Simulation summary

Task: estimate the r2SCAN+rVV10 result for wurtzite AlN with Mg on 25% of the cation sites and Zr on 25% of the cation sites, with the dopants confined to every second basal plane (stress-free, Al24Mg12Zr12N48 cell, single domain) (remark: not checked against measurements).
Answer: piezoelectric tensor element e33 2.09 C/m2, piezoelectric tensor element e31 -0.54 C/m2, piezoelectric tensor element e15 -0.41 C/m2 and substrate-clamped piezoelectric coefficient (e31,f) -1.78 C/m2

Q: What does harmonic transition-state theory on rev-vdW-DF2 give for the elementary step *SiCl3 → *SiCl2 + *Cl on tetragonal-phase MoSi2(110) with mixed Mo/Si termination (remark: this method missed its lab check on barriers)?
A: The log₁₀(k_−1/s⁻¹), reverse step, per site with θ = 1 for each reacting adsorbate, T = 300 °C is 10.6.

Q: What does DFT (r2SCAN) give for a Zn atom (bonded to 3 O; to 4 O without the defect; 2.29 Å from the defect) at an O vacancy (charge +2; the missing O was bonded to 1 Ga and 2 Zn; nearest metals Zn at 2.2 Å, Zn at 2.3 Å, Ga at 2.7 Å, Ga at 3.1 Å and Zn at 3.3 Å) in gallium zinc oxide (amorphous, 1 Ga per 5 Zn) (remark: such values missed their lab check; a learned potential made the glass; includes a lasting rearrangement of the glass)?
A: The ⁶⁷Zn quadrupolar coupling constant C_Q is 53.7 MHz and the electric-field-gradient (EFG) asymmetry η is 0.36.

Task: estimate the RPBE//r2SCAN+rVV10 result for the reaction O-SnCl3* + H2O → O-SnCl2(OH)* + HCl (co-reactant's ligand exchange; following O-H* + SnCl4 → O-SnCl3* + HCl; the grafted Sn is bonded to one O and one OH of the surface) on InGaZnO4 (amorphous, OH coverage 6.9 nm⁻²) (cell area 1.16 nm²) (remark: not checked against measurements; one patch of a glass that a learned potential made).
Answer: reaction energy with reactants and products at infinite separation 0.47 eV

Task: estimate the DFT (PBEsol) result for the band of the Si-N stretch of NH2 bonded to Si (mixed with the motion of the slab's own bonds; 7 modes per cell) at the reacting site before the step N-H* + HfI4 → N-HfI3* + HI on (0001) surface of β-Si3N4 bearing 6.0 NH2 and 6.0 NH per square nanometer (1.5 nm² surface cell) (remark: not checked against measurements).
Answer: per-cell infrared absorption intensity for light polarized normal to the surface 95 km/mol

Q: What does hybrid DFT (HSE06) give for a complex of one nitrogen vacancy and 2 fluorine atoms near the interface of Al2O3 on Al0.25Ga0.75N(0001) (in the Al0.25Ga0.75N, 1.5 Å away from interface 1 with Al2O3, gallium face (0001)) (remark: one site in one model; not checked against measurements)?
A: The total energy gain from adding 2 free F atoms, charge state -1 throughout is 9.76 eV.

Task: estimate the DFT (r2SCAN) result for Mg on Si's site next to P on C's site in 4H-SiC in P63mc (4H polytype, charge -1, C3v symmetry).
Answer: mean separation of the defect's magnesium atom from 3 neighbouring carbon atoms 2.038 Å and total spin magnetic moment 0 Bohr magnetons

Task: estimate the harmonic transition-state theory on r2SCAN+rVV10//rev-vdW-DF2 result for the reaction Al(CH3)3Cl* → Al(CH3)2Cl* + CH3* on Al/Cu-terminated η2-CuAl(001) (axes b < c < a) (remark: the same calculation in rev-vdW-DF2 missed its lab check on barriers; further bonds break past the saddle).
Answer: log10 of the forward rate coefficient in s⁻¹ at 200 °C 10.7, log10 of the forward rate coefficient in s⁻¹ at 300 °C 10.9, log10 of the forward rate coefficient in s⁻¹ at 400 °C 11.0 and log₁₀(k_−1/s⁻¹), reverse step, per site with θ = 1 for each reacting adsorbate, T = 300 °C 4.3

Task: estimate the DFT (PBEsol) result for monoclinic (P21/c) Hf0.75Zr0.25O2 with Mg on 3.12% of the cation sites and compensating vacancies on 1.56% of the O sites (stress-free, one quasi-random Hf23Zr8MgO63 cell) (remark: not checked against measurements).
Answer: energy above the polar orthorhombic phase (Pca2_1) -56.5 meV per formula unit

Task: estimate the r2SCAN on HSE06 geometries result for the (B_Al–Li_Al) defect complex in 2H-aluminum nitride (charge -1, spin 1/2, about C1 symmetry, nucleus: N with 1 B at 1.67 Å and 3 Al at 1.93 to 1.94 Å, 2.5 Å from the atom with the most spin) (remark: in a test radical the isotropic part was over 25% off the all-electron value).
Answer: ¹⁴N isotropic hyperfine coupling constant 16.8 MHz and nitrogen-14 anisotropic hyperfine parameter (A∥ − a)/2 5.16 MHz

Task: estimate the DFT (PBEsol) result for the band of the O-H stretch of weakly hydrogen-bonded OH bonded to Si (the higher in wavenumber of 2 such; 2 modes per cell) at the reacting site before the step O-H* + Si(nPr)(OMe)3 → O-Si(OMe)3* + C3H8 on low-cristobalite SiO2(101) (single-silanol coverage: 4.9 nm⁻²) (1.6 nm² surface cell).
Answer: average length of the bonds undergoing the stretching vibration 0.979 Å

Q: What does r2SCAN-D4//ωB97X-D3(BJ) give for the exchange reaction SiHI2CH2CH3(g) + Zn(C2H5)2(g) → SiI2(CH2CH3)2(g) + ZnH(C2H5)(g) (remark: not checked against measurements)?
A: The enthalpic barrier at 298 K from infinitely separated reactants along the singlet reaction path is 92.0 kJ mol⁻¹.